{"formula": "TiO₂:Al (rutile, 2 Al_Ti + 1 V_O in 8 f.u.)", "case": "RuO₂-clamped (110) epitaxial film, most stable arrangement identified, space group Cm", "xc": "r2SCAN+rVV10", "remark": "not checked against measurements", "strain energy relative to the stress-free cell [meV per formula unit]": 72.2, "mean in-plane stress (positive if tensile) [GPa]": 7.1, "strain imposed on the film's plane through the basal lattice constant (positive if tensile) [%]": -1.49, "strain imposed on the film's plane through lattice constant c (positive if tensile) [%]": 5.16}
{"formula": "transfer of NO from adsorbed Co(NO) to the Co/Si-terminated CoSi(100) surface, leaving Co*", "xc": "harmonic transition-state theory on optB88-vdW//rev-vdW-DF2", "remark": "the same calculation in rev-vdW-DF2 missed its lab check on barriers; an earlier saddle may be higher", "log10 of the forward rate constant in s⁻¹ (200 °C)": 5.2, "log10 of the forward rate constant in s⁻¹ (300 °C)": 6.5, "log10 of the forward rate constant in s⁻¹ (400 °C)": 7.4, "log10 of the backward rate constant in s⁻¹ (300 °C, per site at unit coverages)": 10.7}
{"formula": "Si vacancy close to the interface of a Si₀.₅Ge₀.₅ epilayer pseudomorphically strained to Si(001)", "case": "Si side of interface 1, 2.0 Å in, site bound to 4 Si", "xc": "r2SCAN", "remark": "one site in one model; a nearby site is lower; a lower state of another sort isn't counted; the same calculation in HSE06 missed its lab check", "transition level above valence band of Si0.5Ge0.5 (0/-2) [eV]": 0.03}
{"formula": "a-InGaZnO (In:Ga:Zn = 1:1:2)", "case": "Zn atom (bonded to 5 O; 3.52 Å from the defect) at interstitial H (charge -1; as H on metal; nearest metals Zn at 1.7 Å, In at 2.1 Å, Zn at 2.3 Å, Ga at 2.6 Å and In at 3.2 Å)", "xc": "r2SCAN", "remark": "such values missed their lab check; a learned potential made the glass; usually not the lowest form at this charge", "quadrupole coupling C_Q of ⁶⁷Zn [MHz]": 32.1, "field-gradient asymmetry η": 0.66}
{"formula": "osmium", "sg": "No. 194", "case": "bound vacancy–oxygen pair, O coordinated by 3 Os, vacancy formation energy included, O from H₂O releasing H₂", "xc": "r2SCAN", "remark": "not checked against measurements", "solution energy (without zero-point energy) [eV]": 4.82, "solution energy (with zero-point energy) [eV]": 4.61}
{"formula": "polar orthorhombic (Pca21) Hf₀.₂₅Zr₀.₇₅O₂ with Ge on 6.25% of the cation sites", "case": "mechanically free, single Zr₂₃Hf₇Ge₂O₆₄ SQS, monodomain, long axis as 1, polarization as 3, sign of P taken from the fluorite reference", "xc": "PBEsol", "remark": "not checked against measurements", "piezoelectric constant e33 [C/m²]": -1.71, "piezoelectric constant e31 [C/m²]": -2.23, "piezoelectric constant e32 [C/m²]": -1.88, "piezoelectric constant e15 [C/m²]": -0.40, "piezoelectric constant e24 [C/m²]": 0.97}
{"formula": "zinc blende Si₀.₅Ge₀.₅", "sg": "No. 216", "case": "V_Si defect, an ordered alloy, charge -2, spin 1, about C3v symmetry, nucleus: Ge with 4 Si at 2.40 to 2.41 Å, 4.1 Å from the atom with the most spin, mean of 3 alike", "xc": "HSE06", "remark": "the ground state is unsure; the isotropic part lacks core polarization", "principal ⁷³Ge hyperfine value (smallest in size) [MHz]": -3.14, "principal ⁷³Ge hyperfine value (middle in size) [MHz]": -3.25, "principal ⁷³Ge hyperfine value (largest in size) [MHz]": -5.35}
{"formula": "ReH₃⁻ formation by gas-phase elimination of atomic H from ReH₄⁻", "xc": "ωB97M-V//ωB97X-D3(BJ)", "remark": "not checked against measurements", "dissociation energy at 0 K [eV]": 2.92}
{"formula": "non-polar orthorhombic (Pbcn) Hf0.5Zr0.5O2 with Pb on 3.12% of the cation sites and compensating vacancies on 1.56% of the O sites", "case": "stress-free, one quasi-random Zr16Hf15PbO63 cell", "xc": "r2SCAN+rVV10", "mean Bader charge of Pb [e]": 1.37, "mean Bader charge of Hf [e]": 2.73, "mean Bader charge of Zr [e]": 2.70, "mean Bader charge of O [e]": -1.36}
{"formula": "clean ruthenium (0001) surface", "case": "reaction [C5H6O2]H* + Hf(MeCp)2Me(OMe) → [C5H6O2]Hf(MeCp)2(OMe)* + CH4 (Hf(MeCp)2Me(OMe) = methoxo(methyl)bis(methylcyclopentadienyl)hafnium) at a full inhibitor layer of acetylacetone (enol) (bound by Hacac → C5H7O2* + ½ H2; 2.5 per nm²), less one molecule per cell,, 1.57 nm² surface unit cell", "xc": "r2SCAN+rVV10", "reacting H-C distance at the transition state [Å]": 1.45, "reacting Hf-O distance at the transition state [Å]": 2.78, "reacting O-H distance at the transition state [Å]": 1.19, "reacting Hf-C distance at the transition state [Å]": 2.40}
{"formula": "a stack of α-In2Se3-type In2S3 (fourfold side down), α-In2Se3-type In2S3 (fourfold side up) and α-In2Se3-type In2S3 (fourfold side down) (bottom to top) in AbBcA BcAaB AbBcA stacking", "case": "sites lettered from the bottom, anions in capitals", "xc": "LDA", "remark": "not checked against measurements", "mean electrostatic potential at layer 2's atoms minus layer 1's (from the bottom) [mV]": 5.0, "mean electrostatic potential at layer 3's atoms minus layer 2's (from the bottom) [mV]": -22.2}
{"formula": "isolated system of one neutral molybdenum atom and one neutral lanthanum atom", "case": "lowest state found, impact parameter b = 0, vs. E_cm", "xc": "scalar-relativistic LDA", "remark": "not checked against measurements", "distance of closest approach (at 1 eV) [Å]": 1.746, "distance of closest approach (at 3 eV) [Å]": 1.700, "distance of closest approach (at 10 eV) [Å]": 1.594, "distance of closest approach (at 30 eV) [Å]": 1.431, "distance of closest approach (at 100 eV) [Å]": 1.197, "distance of closest approach (at 300 eV) [Å]": 0.961}
{"formula": "clean copper (111) surface", "case": "reaction [C4H4N]* + HfCp(NMe2)3 → NMe2* + [C4H4N]Hf(C5H5)(NMe2)2* (HfCp(NMe2)3 = (cyclopentadienyl)tris(dimethylamido)hafnium) at a full inhibitor layer of pyrrole (bound by pyrrole → C4H4N* + ½ H2; 4.0 per nm²), less one molecule per cell,, 1.48 nm² supercell, gas pressure 10 Pa", "xc": "transition-state theory on optB88-vdW//r2SCAN+rVV10", "remark": "not checked against measurements; a product has no bond to the surface, and might desorb; from a constrained structure, not a true saddle; the product can fall back, so it assumes a further step that takes 1 s; with estimated vibrations", "log10 of the net rate per site in s⁻¹, ignoring competing reactions (150 °C)": 0.0, "log10 of the net rate per site in s⁻¹, ignoring competing reactions (250 °C)": -2.9, "log10 of the net rate per site in s⁻¹, ignoring competing reactions (350 °C)": -4.9}
{"formula": "F/TiN(111) (1 ML, adsorbed at the next-layer N sites)", "case": "H2 adsorbed, 0.93 nm² supercell, gas pressure 10 Pa", "xc": "transition-state theory on rev-vdW-DF2//r2SCAN+rVV10", "remark": "not checked against measurements", "log10 of the equilibrium fractional coverage by the intact molecule, ignoring reactions (250 °C)": -6.6}
{"formula": "CH₃–Si(111) with 100% coverage of the atop sites", "case": "surface C atom (bonded to 3 H, and to B of the adsorbate; 2.7 Å above the adsorbate-free surface's top heavy atom) beside reacted BF3 (split into CH3BF2 (with CH3 from the slab, with no bond to the surface) and F (on Si)), areal coverage of 0.87 per square nanometer", "xc": "HSE06 ΔSCF on r2SCAN+rVV10 geometries", "remark": "its lab check passed, but had no case like this; other products may be lower", "core-level C 1s binding energy (from the vacuum level of the adsorbate-free surface, calibrated to one measured line) [eV]": 289.34}
{"formula": "ordered InAs₀.₂₅P₀.₇₅", "sg": "No. 215", "case": "Ruᵢ defect, ordered structure, atoms exchanged with the bulk elements", "xc": "rev-vdW-DF2 with HSE06 band edges", "remark": "a lower state may be missing; not checked against measurements", "formation energy with Fermi level in mid gap [eV]": 3.15, "most stable charge with Fermi level in mid gap [e]": 2}
{"formula": "the gas-phase dissociation SeHMe⁻ (in loosely held pieces) → SeH + CH3⁻", "xc": "ωB97M-V//ωB97X-D3(BJ)", "remark": "not checked against measurements; the ion is at best metastable", "dissociation energy at 0 K [eV]": 2.08}
{"formula": "the aqueous cleavage of the Si-N bond of Si(NHSiH3)2(NH2)-NHSiH3 (a cluster model of silicon nitride) by acid hydrolysis with H3O⁺", "case": "3 further explicit waters, etchant at 1 mol/L, associative path", "xc": "ωB97M-V/SMD//B3LYP-D4", "remark": "this method missed its lab check", "electronic energy of the fourth transition state relative to the separated reactants (Si-N breaks) [kJ/mol]": -95.4, "electronic energy of the product complex relative to the separated reactants [kJ/mol]": -144.9}
{"formula": "HfF₄(100) surface", "case": "reaction Hf* + F* + Htfac(g) → Hf(tfac)* + HF(g) (tfac = trifluoroacetylacetonate) at a top Hf atom (originally bonded to 6 F), surface unit cell of 1.52 nm²", "xc": "HSE06-D3(BJ)//r2SCAN+rVV10", "remark": "not checked against measurements", "reaction energy of the ligand's uptake [eV]": -0.91}
{"formula": "HfO₂/SiO₂ on Si₀.₅Ge₀.₅(001) pseudomorphically strained to Si", "case": "Si atom (bonded to 4 O at 1.60 to 1.63 Å; 2.5 Å into the amorphous SiO2 from the SiO2/HfO2 interface nearest the channel's upper face) in a stack", "xc": "HSE06", "remark": "one small model of the interface; the alloy is an ordered stand-in", "intrinsic-atomic-orbital (IAO) charge of Si (ground state) [e]": 1.83}
{"formula": "gas-phase reaction HfCp2Cl2 + Si(OH)(NH2)3 → Hf(OSi(NH2)3)Cp2Cl + HCl", "case": "second reactant: a molecular model of a silanol on nitride; surface modeled: silicon nitride", "xc": "ωB97M-V//ωB97X-D3(BJ)", "remark": "not checked against measurements", "reaction enthalpy at 298 K [kJ/mol]": 5.6, "Gibbs energy of reaction at 100 °C and 1 bar [kJ/mol]": 23.1, "Gibbs energy of reaction at 200 °C and 1 bar [kJ/mol]": 28.7, "Gibbs energy of reaction at 300 °C and 1 bar [kJ/mol]": 34.5, "Gibbs energy of reaction at 400 °C and 1 bar [kJ/mol]": 40.3}
{"formula": "underdense amorphous InGaZnO₄ of density 5.53 g/cm³", "case": "random O atom, without defects", "xc": "LAK with a full core hole on r2SCAN geometries", "remark": "such values missed their lab check; a learned potential made the glass", "scatter (1σ) of the centroid of the O K-edge absorption (over 32 sites) [eV]": 0.18, "centroid of the O K-edge absorption (over 528 to 548 eV, with 1 eV broadening, calibrated to ZnO's measured peak, mean over the 4 sites where it's bonded to 2 In and 1 Ga) [eV]": 538.45, "centroid of the O K-edge absorption (over 528 to 548 eV, with 1 eV broadening, calibrated to ZnO's measured peak, mean over the 3 sites where it's bonded to 2 In, 1 Ga and 1 Zn) [eV]": 538.37, "centroid of the O K-edge absorption (over 528 to 548 eV, with 1 eV broadening, calibrated to ZnO's measured peak, mean over the 3 sites where it's bonded to 2 In and 2 Zn) [eV]": 538.26, "centroid of the O K-edge absorption (over 528 to 548 eV, with 1 eV broadening, calibrated to ZnO's measured peak, mean over the 8 sites where it's bonded to 1 In, 1 Ga and 1 Zn) [eV]": 538.51, "centroid of the O K-edge absorption (over 528 to 548 eV, with 1 eV broadening, calibrated to ZnO's measured peak, mean over the 3 sites where it's bonded to 1 In, 1 Ga and 2 Zn) [eV]": 538.63}
{"formula": "alpha-aluminum(III) oxide", "case": "Zr_Al-Hᵢ associate, charge 0, C3 symmetry, local vibrational mode: the 2nd highest of 2, 2-fold degenerate", "xc": "RPBE at r2SCAN's lattice", "harmonic wavenumber [cm-1]": 1158}
{"formula": "nickel monoaluminide", "sg": "No. 221", "case": "surface step running in the [011] direction on the (100) facet with aluminum termination, unreconstructed single-layer step, from vicinal (5 1̄ 1) with terrace width 10.1 Å, most stable edge termination in PBEsol at midpoint chemical potentials, its lowest-coordinated atom being 7-fold coordinated Al, deficient by 1 Al per period relative to the bulk and terraces, for the 12-fold coordinated Al atom (2.98 Å cutoff)", "xc": "PBEsol", "outward displacement from the bulk site (normal to the vicinal surface) [Å]": 0.10, "mean change in its bond lengths from the bulk [%]": 0.1}